ScBN2 (11-20) (P3m1, trigonal), 4.6 Å film by r2SCAN => ionization energy 3.3 eV
Zn2SiO4 (1 0 0) (I-42m, tetragonal), 11.8 Å film by PBEsol => calculated band gap 2.4 eV; vs expt.: bulk Zn2SiO4 (willemite, R-3): band gap 5.4 eV
MgBe2N2 (P-3m1, trigonal), neutral Mg vacancy defect, 45-atom cell by TASK (remark: doubtful: the moment doesn't fit the electron count, so bands are partly filled on this k-mesh) => net spin moment of the cell 0.667 μB, largest spin moment on one atom 0.019 μB
PbO (Pnma, orthorhombic), nanosheet, 4 layers by vdW-DF => mean electron mass 0.27 m_e
TiCoNiZn (1 0 0) (I-4m2, tetragonal), 3.8 Å film by PET-OMat-S (machine-learned potential) => surface energy 1.9 J/m2
TaCo3 (1 0 0) (I4/mmm, tetragonal), 5.4 Å film by BEEF-vdW (remark: doubtful: it includes the strain energy of another functional's geometry) => surface energy 2.9 J/m2
RuZn6 (Fm-3m, cubic) by r2SCAN => lattice constant a 7.469 Å, density 7.864 g/cm³, mean distance to the nearest neighbour 2.641 Å, mean distance from Zn to its 10 nearest neighbours 2.641 Å
ScCoSn4 (Fmmm, orthorhombic), neutral H at an interstitial site, 24-atom cell by TPSS => density of states within about 0.4 eV of the Fermi level 0.511 states/eV per atom
Ca2YAu3 (Cmmm) by HSE06 (remark: doubtful: it includes the strain energy of another functional's geometry) => energy of formation -0.8 eV/atom
In7P2As2Sb3 (R3m, rhombohedral) by HSE06 => calculated gap between filled and empty levels 0.000 eV
HfZr4Zn3 (P4/mmm, tetragonal), Ti at the Zr position (next to 4 Hf, 4 Zn and 4 Zr), 1 in 16 by r2SCAN => density of states within about 0.4 eV of the Fermi level 0.761 states/eV per atom
TlCl (Fm-3m), (001) surface, 9.5 Å film by evGW0@r2SCAN => calculated band gap 5.3 eV; vs expt.: bulk TlCl (cubic, Pm-3m): band gap 3.2 eV